crystal, symmetry, case, method, remark, result
CuRh3Ti2, -, "(10-10)-oriented film, thickness ≈ 7 Å, indexed as {211} in the underlying cubic cell", GGA-PBEsol, -, unit-cell edge length a 4.260 Å; lattice parameter b 10.46 Å; mean distance to the closest neighbouring atom 2.505 Å; thickness excluding van der Waals radii 5.986 Å
Ni3Co, R-3m, "(10-10) face, 6.4 Å thick film", r²SCAN, -, surface formation energy 2.54 J m⁻²
Ta2EuO6, P4/mmm, "neutral vacant O site (Va_O) (6-fold site), supercell of 36 atoms", r²SCAN, -, DOS within ~0.4 eV of EF 0.648 states/eV per atom; DOS spin polarization near EF 76.00 %; total magnetic moment per cell 26.7 Bohr magnetons; highest spin magnetic moment among all atomic sites 6.724 Bohr magnetons
SnRh12Mo2Ge, I4/mmm, -, vdW-DF3-opt1, -, calculated electronic band gap 0.00 eV
CaMgSn2P4O16, C2/m, -, GGA-PBEsol, -, E_onset (α = 10 μm⁻¹) 4.676 eV; reflectance at 589 nm 8.376 %; n at 589 nm 1.815; k (589 nm) 0.000; n at 193 nm 1.888; k (193 nm) 0.227
SnAg3, Imm2, "(100) face, 6.3 Å thick film", r²SCAN, -, mean distance to the closest neighbouring atom 2.788 Å; vertical distance between the film's topmost and bottommost nuclei 4.439 Å; min. internuclear distance 2.748 Å
W4Nb5, I4/mmm, "(100) face, 9.7 Å thick film", HSE, doubtful: it includes the strain energy of another functional's geometry, surface formation energy 3.90 J m⁻²
Al3Au7, P6_3mc, "neutral vacant Au site (Va_Au) (7-fold site), supercell of 40 atoms", r²SCAN, -, average outward displacement of the defect's nearest neighbors -0.089 Å; maximum host-atom displacement Δr_max 0.133 Å
BiAg2SbSe4, Imma, -, GGA-PBEsol, without LO-TO splitting, highest Γ-point phonon frequency 157 cm⁻¹
Bi2InTe4, R-3m, "neutral vacant Te site (Va_Te) (3-fold site), relative to the pure elements, supercell of 28 atoms", DFT-LDA, doubtful: it includes the strain energy of another functional's geometry, E_f 1.43 eV
SnGe2SSe2, P1, "neutral S-on-Se antisite defect (S_Se) (site 3 of 4), relative to the pure elements, supercell of 36 atoms", r²SCAN, doubtful: it includes the strain energy of another functional's geometry, E_f -0.12 eV
ScYN2, I4_1/amd, -, rev-vdW-DF2, doubtful: the gap is so narrow that the bands may be crossed or inverted, calculated minimum direct energy gap 0.065 eV
perovskite GaLuO3, -, "(100) face, 11.0 Å thick film", SOGGA, doubtful: it includes the strain energy of another functional's geometry, surface formation energy 1.42 J m⁻²
SnIrCa, P-62m, "(10-10) face, 18.6 Å thick film", HSE, -, calculated electronic band gap 0.00 eV
BiCaS2Br, C2/m, "(110) face, 7.7 Å thick film", rSCAN, doubtful: it includes the strain energy of another functional's geometry, surface formation energy 0.40 J m⁻²
Cs3Li3As2, R-3m, "neutral Cs vacancy (18-fold site), 32-atom cell", r²SCAN, -, average outward displacement of the defect's nearest neighbors -0.062 Å; maximum host-atom displacement Δr_max 0.291 Å